{"formula": "La4H8BrCl3", "sg": "Pm", "xc": "HSE06+D3", "mean bond length at the Br site for 7-fold coordination [angstrom]": 3.110, "mean bond length at the Cl site for 7-fold coordination [angstrom]": 2.977}
{"formula": "Sr5Si4", "case": "(010) film, about 7 Å thick, with La for the outermost Sr", "xc": "mBEEF", "work function φ [eV]": 3.47}
{"formula": "Zr4GaSnN2", "sg": "P-6m2", "case": "neutral v_Sn, calculated in a cell of 32 atoms", "xc": "DFT-r2SCAN", "average DOS within approximately ±0.4 eV of the Fermi level [states/eV per atom]": 0.434}
{"formula": "Li2IrCl6 (lithium hexachloroiridate(IV))", "sg": "R-3", "case": "two-dimensional structure, 2 monolayers", "xc": "DFT-r2SCAN", "work function φ [eV]": 7.16}
{"formula": "Ta12Ir3Rh", "sg": "Fm-3", "xc": "OFR2", "remark": "doubtful: it includes the strain energy of another functional's geometry", "formation energy from the elements [eV/atom]": -0.45}
{"formula": "Y3FeAl3Si2", "sg": "P-62m", "xc": "DFT-r2SCAN", "average DOS within approximately ±0.4 eV of the Fermi level [states/eV per atom]": 0.442}
{"formula": "LaScAs2Te2", "sg": "Pmn21", "xc": "vdW-DF3-opt2", "remark": "doubtful: it includes the strain energy of another functional's geometry", "ΔH_mix relative to ScAsTe (Pnma) and LaAsTe (Pnma) [meV per atom]": 18.48}
{"formula": "PdNi7", "sg": "R-3m", "case": "Cu substituting for Ni (site 3 of 4), 3.57% Cu", "xc": "DFT-PBEsol", "a [angstrom]": 2.515, "unit-cell parameter c [angstrom]": 48.48, "mean dopant–neighbour distance over the 12 closest atoms [angstrom]": 2.486, "change in average atomic volume [%]": 0.246}
{"formula": "IrCoCu2Al6", "sg": "P3m1", "case": "Pt_Ir, 1 out of 4", "xc": "SOGGA", "remark": "doubtful: it includes the strain energy of another functional's geometry", "substitution energy [eV]": -0.39}
{"formula": "SnGeBi2Se5", "sg": "Cm", "xc": "DFT-r2SCAN", "harmonic mean of the directional hole effective masses [mₑ]": 0.310}
{"formula": "Ca2Pd2SnGe3", "sg": "Cm", "xc": "SOGGA", "remark": "doubtful: it includes the strain energy of another functional's geometry", "formation energy from the elements [eV/atom]": -0.67}
{"formula": "ZrNiAuAl", "case": "film, in (10-10) orientation,, about 11 Å thick, with zinc in place of the outermost gold", "xc": "DFT-PBEsol", "mean nearest-neighbor separation [angstrom]": 2.518, "geometric thickness (center to center of the outermost atoms) [angstrom]": 9.757, "substituent–host NN distance in the slab [angstrom]": 2.465}